Relaxed structures from a DFT study of the aqueous half-reaction [TeO2F4]²⁻ + 2 H⁺ + 2 e⁻ ⇌ [TeOF4]²⁻ + H2O

They can include metastable forms and fragments. Learned potentials proposed many of the starting structures.

A dissolved species (4 F, 1 O and 1 Te atoms, charge -2, singlet), relaxed in B3LYP-D4 in a continuum of water:
6
pbc="F F F"
Te -0.007 -0.249 0.184
F 1.614 0.54 1.317
F 1.368 -1.239 -1.106
F -1.387 0.746 1.466
F -1.63 -1.031 -0.953
O 0.041 1.233 -0.909

A dissolved species (4 F, 2 H, 2 O and 1 Te atoms, charge -2, singlet), relaxed in B3LYP-D4 in a continuum of water:
9
pbc="F F F"
Te 0.139 -0.087 0.365
F 0.657 1.953 0.499
F -0.478 -2.066 -0.022
F 2.411 -0.734 0.402
F -1.461 0.144 2.086
O 0.77 -0.017 -1.54
O -1.559 0.507 -0.529
H 1.705 -0.287 -1.474
H -2.185 0.587 0.215

A dissolved species (4 F, 2 H, 2 O and 1 Te atoms, charge -2, singlet), relaxed in B3LYP-D4 in a continuum of water:
9
pbc="F F F"
Te 0.236 0.255 -0.426
F 1.884 -1.024 -0.108
F -1.46 1.518 -0.448
F 1.625 2.022 -0.724
F -0.693 -1.193 -2.116
O -0.91 -1.129 0.526
O 0.531 0.899 1.453
H -1.243 -1.672 -0.214
H 0.03 0.324 2.057

A dissolved species with 12 outer waters (4 F, 24 H, 13 O and 1 Te atoms, charge -2, singlet), relaxed in B3LYP-D4 in a continuum of water:
42
pbc="F F F"
Te 0.762 -0.543 0.273
F 2.153 -0.511 1.764
F 1.887 -2.035 -0.497
F -0.221 1.184 1.455
F -0.473 -0.856 -1.529
O 1.688 0.755 -0.668
O 0.286 2.894 -1.663
H 0.24 3.4 -0.825
H 0.791 2.09 -1.386
O 3.131 2.697 0.557
H 3.608 3.138 -0.162
H 2.653 1.945 0.121
O -2.955 -1.637 0.8
H -3.849 -1.848 1.109
H -2.943 -0.649 0.702
O -2.365 -3.989 4.527
H -1.931 -3.365 3.891
H -3.159 -3.52 4.825
O 3.021 0.329 -2.963
H 2.554 0.483 -2.1
H 3.042 1.197 -3.393
O 0.562 3.749 1.07
H 0.205 2.857 1.275
H 1.52 3.567 0.945
O 0.905 -1.255 -3.822
H 0.348 -1.133 -3.02
H 1.693 -0.694 -3.635
O -0.509 0.155 3.908
H -0.423 0.631 3.049
H -1.296 0.533 4.328
O -2.771 1.08 0.556
H -1.882 1.186 0.961
H -2.598 1.23 -0.405
O -1.114 -2.32 2.759
H -0.9 -1.466 3.201
H -1.757 -2.077 2.052
O -1.969 1.338 -2.091
H -1.248 2.003 -1.979
H -1.491 0.486 -1.993
O 1.753 -3.863 -3.681
H 1.445 -2.925 -3.755
H 1.609 -4.239 -4.561
